DFT results

1. Zr$_2$MnIr$_2$CoAl$_2$ in P-4m2: MACE-MPA-0 (machine-learned potential) ΔH$_f$ -0.65 eV atom⁻¹
2. zirconium molybdate in P-3m1, -1% [1-100] uniaxial strain: HSE06+BSE binding energy E$_b$ of the lowest-energy direct exciton 1.238 eV, E$_X$ (lowest bright state) 3.669 eV, index of refraction n at a wavelength of 589 nm accounting for electron-hole attraction 2.097